DFT results

Q: What does GW (G₀W₀@HSE06) give for Cs1 Li2 Rb1 Se2 (P4mm)?
A: The calculated band gap is 4.2 eV.

Task: estimate the DFT-LDA result for Co4 Nb1 Ni1 (F-43m) (remark: doubtful: it includes the strain energy of another functional's geometry).
Answer: formation energy -0.1 eV per atom

Q: What does r2SCAN meta-GGA give for Hg3 S1 Se2 (P31m)?
A: The density is 7.726 g/cm³, the mean distance to the nearest neighbour is 2.612 Å, the lattice constant a is 7.465 Å, the lattice constant c is 7.053 Å and the mean distance from the Hg site to its 4 nearest neighbours is 2.642 Å.

Task: estimate the rVV10 result for Br1 F1 Pb1 (P2₁/m) (remark: doubtful).
Answer: lattice constant a 6.147 Å

Task: estimate the GGA-PBEsol result for As1 Zr2 (I4/mmm) (at a pressure of 8 GPa) (remark: without LO-TO splitting).
Answer: highest zone-center phonon 292 cm⁻¹

Task: estimate the vdW-DF-cx result for Ir3 Ru1 (I4/mmm).
Answer: density of states within about 0.2 eV of the Fermi level 0.940 states/eV per atom and mean Fermi velocity 6.477 10⁵ m/s

Task: estimate the GGA-PBEsol result for Ga6 In1 P7 (R3m) (remark: doubtful).
Answer: static dielectric constant 13

Task: estimate the PET-OMat-S (machine-learned potential) result for Al4 N3 P1 (P-43m) (at a pressure of 8 GPa).
Answer: volume 12 Å³ per atom

Q: What does HSE06+D3(BJ) give for In1 S3 Si1 (P-31m)?
A: The elastic constant C33 is 43.83 GPa, the elastic constant C44 is 9.53 GPa, the highest zone-centre vibration of the computed cell is 611.1 cm⁻¹ and the Poisson's ratio (Hill average) is 0.261.

Task: estimate the r2SCAN meta-GGA result for Ag1 Ge2 H6 Na1 (Pm).
Answer: electron effective mass 0.47 electron masses

Task: estimate the HISS result for Ag1 Al2 Co4 Cu1 (Cmmm) (ε_biax = +4.5% in the (001) plane).
Answer: calculated band gap 0.0 eV

Q: What does GFN1-xTB (tight binding) give for Al1 B3 N4 (P-43m) (uniaxial [110] strain of -1.5%)?
A: The calculated smallest direct gap is 5.266 eV.

Q: What does PET-MAD-S 1.6 (machine-learned potential) give for F6 Mg1 Pb1 (Fm-3m)?
A: The formation energy is -2.8 eV per atom.

Q: What does N12 give for Heusler TiNi₂Ga (remark: without LO-TO splitting)?
A: The highest zone-center phonon is 241 cm⁻¹.

Q: What does PET-MAD-S 1.6 (machine-learned potential) give for Cl2 Mg3 Te2 (I2₁3) (remark: without LO-TO splitting)?
A: The highest zone-center phonon is 331 cm⁻¹.

Task: estimate the r2SCAN meta-GGA result for Be3 Hg2 S2 Te3 (Imm2).
Answer: formation energy -0.4 eV per atom

Q: What does mBEEF give for ordered Hf₀.₅Zr₀.₅Mo₂ (F-43m)?
A: The density of states within about 0.2 eV of the Fermi level is 0.524 states/eV per atom.

Task: estimate the GGA-PBEsol result for Ag2 Au1 La2 Pd4 Pt3 (Pm).
Answer: formation energy -0.6 eV per atom

Task: estimate the r2SCAN meta-GGA result for Al1 Nb1 (Fd-3m).
Answer: lowest optical phonon at the zone centre (negative if imaginary) 203.0 cm⁻¹

Q: What does WC give for Cr1 Ru4 Ta3 (Im-3m)?
A: The calculated band gap is 0.0 eV.

Q: What does WC give for I6 Na2 Pb1 Sr1 (R3) (remark: doubtful)?
A: The electron effective mass is 1.19 electron masses.

Task: estimate the optB86b-vdW result for Sc2 Si1 (P-62m).
Answer: volume 20 Å³ per atom

Task: estimate the rSCAN result for Ba1 Mg1 Pt4 (F-43m) (remark: doubtful: it includes the strain energy of another functional's geometry).
Answer: formation energy -0.6 eV per atom

Task: estimate the r2SCAN+rVV10 result for Au1 Ni5 Sn6 (R-3).
Answer: calculated band gap 0.0 eV